r2SCAN+rVV10 run on H/Si0.5Ge0.5(100)-(2×1) at a coverage of one H on each dimer atom, etch step (*Si)GeH3 + H(g) → *Si• + GeH4(g) (H• breaking the last Ge-Si back bond, from the Ge side; once the site has reacted with 2 H2), at a site with one Ge that starts bonded to H at 1.53, H at 1.53, H at 1.54 and Si at 2.40 Å, whose 2.40 Å bond breaks, 1.22 nm² cell (remark: may include the relief of strain in an etched pit; one random arrangement of the alloy) finished: change in the cell's outward dipole (after the step, with any gaseous product gone, from the surface before the step) = 0.03 e Å
r2SCAN+rVV10 run on amorphous Si3N4 surface terminated with 4.3 NH2 and 4.3 NH per nm², etch step (*N)2(*NH)SiF + HF(g) → (*N)(*NH)SiF2 + *NH (HF breaking the Si-N back bond (to *N), with a neighbouring group of the surface as the proton's relay), at the Si that starts bonded to F at 1.61, N at 1.70, N at 1.78 and N at 1.82 Å, whose 1.82 Å bond breaks, 1.16 nm² cell (remark: its edge-sharing tetrahedra may be unusually reactive; one patch of a glass that a learned potential made; one site of one small amorphous model; the surface is metastable, as it has a lower form) finished: change in the cell's outward dipole (with the products adsorbed, from the surface before the step) = -0.15 e Å
r2SCAN+rVV10 run on (110) surface of GaP, otherwise clean, reaction PH3(g) + Cl* → PH2* + HCl(g) (exchange with a surface group; the molecule's H atom bonds to the surface group's Cl atom, and the rest of the molecule stays on the surface) at a surface Ga atom, a neighbouring P bears H, 1.25 nm² cell finished: change in the cell's outward dipole (after the step, with any gaseous product gone, from the surface before the step) = 0.15 e Å
r2SCAN+rVV10 run on (110) surface of silicon with every outermost atom terminated by a single hydrogen atom, etch step (*Si)SiF3 + HCl(g) → *SiH + SiClF3(g) (HCl breaking the last Si-Si back bond; once the site has reacted with 2 HF), 1.25 nm² cell finished: change in the cell's outward dipole (at the transition state, from the surface before the step) = -0.20 e Å, Hirshfeld charge of the reacting Cl atom (at the transition state) = 0.02 e, Hirshfeld charge of the reacting H atom (at the transition state) = 0.00 e